DFT results

With PBE0@PBE, we obtain for the (11$\bar{2}$0) facet of Pb$_{2}$SSe in No. 166 (8.6 Å film) a conduction band minimum below the vacuum level of 2.98 eV.

With GGA-PBEsol, we obtain for the (100) facet of RuPdGe$_{2}$ in No. 4 (9.8 Å film) (remark: doubtful: it includes the strain energy of another functional's geometry) a surface energy per unit area of 1.23 J/m^2.

Calculations on Ge$_{\mathrm{N}}$ (next to 4 In) in In$_{2}$AlN$_{3}$ in No. 156 (16.7% Ge) with HSE (remark: doubtful: the moment doesn't fit the electron count, so bands are partly filled on this k-mesh) yield a theoretical energy separation between the highest filled and lowest empty states of 0.000 eV, a net spin magnetic moment per cell of 0.520 μ_B and a highest spin moment of any atom of 0.105 μ_B.

Calculations on V$_{\mathrm{Se}}^{0}$ (site 5 of 5) in Pt$_{3}$TeSe$_{5}$ in No. 156 (36-atom cell, from the pure elements) with GGA-PBE (remark: doubtful: it includes the strain energy of another functional's geometry) yield a formation enthalpy of 1.51 eV.

With PBE+rVV10L, we obtain for a freestanding sheet of Ge$_{2}$SSe in No. 26 (4 layers) an orientationally averaged effective hole mass (harmonic average) of 0.579 m_e.

Calculations on Fe$_{2}$Pt$_{3}$Ni in No. 10 with GGA-PBE yield an a-axis lattice constant of 4.617 Å, a unit cell dimension b of 2.726 Å, a length of lattice vector c of 6.594 Å, a crystallographic density D$_{x}$ of 15.13 g/cm3, an average nearest-neighbour interatomic distance of 2.666 Å and a conventional unit-cell parameter β of 91.85 °.

With HSE03, we obtain for the (110) surface of Li3As in Fm-3m (10.8 Å film) a conduction band minimum below the vacuum level of 2.86 eV.

With PET-OMat-S (machine-learned potential), we obtain for the (11$\bar{2}$0) facet of ilmenite-type LiTaO$_{3}$ (10.5 Å film) a surface energy per unit area of 0.92 J/m^2.

With PET-OMat-S (machine-learned potential), we obtain for the (10$\bar{1}$1) facet of Ni$_{2}$Cu$_{3}$ in No. 166 (6.4 Å film) a surface energy per unit area of 2.02 J/m^2.

With r²SCAN, we obtain for a (110) film of HfSnS4 (about 8 Å thick ({100} on the underlying cubic axes)) an ionisation energy of 6.40 eV.

Calculations on the (110) facet of LiZnP in No. 216 (14.2 Å film) with PET-OMAD-S (machine-learned potential) yield a surface energy per unit area of 0.71 J/m^2.

Calculations on LaSiGeNbO$_{8}$ in No. 119 with r²SCAN yield a mean atomic volume of 12.2 A^3/atom.